We ran LDA on a sheet of TiS2 in P-3m1 (3 layers) and found that its WF is 6.1 eV.

When the (11-20) surface of Ca2Y2CAs2 in P-6m2 (4.2 Å film) is calculated with GGA-PBEsol, the E$_{vac}$ − E$_{VBM}$ is 3.0 eV.

When the (10$\bar{1}$1) ThCu$_{2}$ surface in P6/mmm (10.1 Å thick) is calculated with r²SCAN, the nearest-neighbor distance averaged over all atoms is 2.626 Å, the z$_{max}$ − z$_{min}$ of the slab's atomic positions is 7.757 Å and the minimum atomic pair distance r$_{min}$ is 2.457 Å.

When BiSbTe in P3m1 is calculated with PET-MAD-S 1.6 (machine-learned potential), the elastic constant C$_{44}$ is 14.43 GPa, the VRH Poisson's ratio is 0.283, the longitudinal wave speed c$_{L}$ in a polycrystal is 2.266 km/s, the transverse wave speed c$_{T}$ in a polycrystalline solid is 1.247 km/s and the θ$_{D}$ from elastic constants is 127.1 K.

When HfZr$_{4}$N$_{5}$ in R$\bar{3}$m is calculated with r²SCAN, the D(E) averaged from about 0.4 eV below to about 0.4 eV above E$_{F}$ is 0.312 states/eV per atom.

When the (010) surface of Sc2In3AlN6 in C2/m (14.4 Å film) is calculated with HSE, the electron affinity is 3.1 eV.

When substitutional Br on the Se site (site 1 of 2) in alpha-AuSe in C2/m (substitution level 1/12) is calculated with r2SCAN+D3(BJ), the energy of substitution is 0.3 eV.

When substitutional N on the O site (next to 3 Al and 1 Ga) in monoclinic GaAlO$_{3}$ (16.7% N doping) is calculated with LAK, the cell spin magnetic moment is 1 Bohr magnetons and the largest local magnetic moment (spin contribution) is 0.546 Bohr magnetons.

We ran EAM (force field) on the (0001) WCoAl surface in P3$_{1}$12 (4.3 Å thick) and found that its E$_{surf}$ is 1.5 J/m².

We ran MACE-MPA-0+D3(BJ) (machine-learned potential) on CdHgZn$_{2}$Se$_{4}$ in Pm and found that its atomic volume is 26 Å³/atom.

We ran PW91 on the (11$\bar{2}$0) Zn$_{2}$SeTe surface in R3m (8.4 Å thick) and found that its electron affinity is 3.9 eV.

We ran r²SCAN on the (101) defect stannite ZnIn$_{2}$Se$_{4}$ surface (5.1 Å thick) and found that its E$_{surf}$ is 0.4 J/m².

We ran GGA-PBE on the (010) orthorhombic ZnGeN$_{2}$ surface in Pna2$_{1}$ (9.7 Å thick) and found that its electron affinity is 4.5 eV.

We ran GGA-PBE on a film with its surfaces parallel to the (11$\bar{2}$0) planes of AuAg (about 7 Å thick, with platinum in place of the outermost silver) (remark: doubtful) and found that its WF is 5.1 eV.

We ran AM05 on Ga2AlN3 in Cm (remark: doubtful: it includes the strain energy of another functional's geometry) and found that its ΔH$_{f}$ is -0.8 eV per atom.

We ran LDA on substitutional Br on the S site (site 1 of 4) in MoSSe in Cm (12.5% Br doping) (remark: doubtful) and found that its cell spin magnetic moment is 0.001 Bohr magnetons and its largest local magnetic moment (spin contribution) is 0.000 Bohr magnetons.

We ran LDA on an isolated sheet of SiC in P$\bar{6}$m2 (1 ML) (remark: doubtful: it includes the strain energy of another functional's geometry) and found that its ΔH$_{f}$ is 0.4 eV per atom.

We ran GGA-PBEsol on the (100) Pb$_{2}$SSe surface in P4/nmm (4.3 Å thick) and found that its E$_{surf}$ is 0.3 J/m².

We ran GGA-PBEsol on the (110) Heusler Ni$_{2}$MnIn surface (8.4 Å thick) and found that its WF is 4.6 eV.

When substitutional Y on the Sc site in Sc$_{3}$Al in P6$_{3}$/mmc (16.7% Y doping) is calculated with r²SCAN, the D(E) averaged from about 0.4 eV below to about 0.4 eV above E$_{F}$ is 1.231 states/eV per atom.

When In2Ga3AlSb3As3 in Cm is calculated with MACE-MPA-0+D3(BJ) (machine-learned potential), the atomic volume is 27 Å³/atom.

When Ga$_{2}$AsSb in Pmc2$_{1}$ is calculated with GGA-PBE, the compression modulus is 51 GPa.

We ran RPBE on substitutional S on the N site (next to 1 Ga and 3 In) in InGaN$_{2}$ in R3m (12.5% S doping) and found that its computed energy gap between occupied and unoccupied states is 0.000 eV.

When the (100) In$_{4}$Se$_{3}$ surface in Pnnm (12.1 Å thick) is calculated with LDA, the E$_{surf}$ is 0.5 J/m².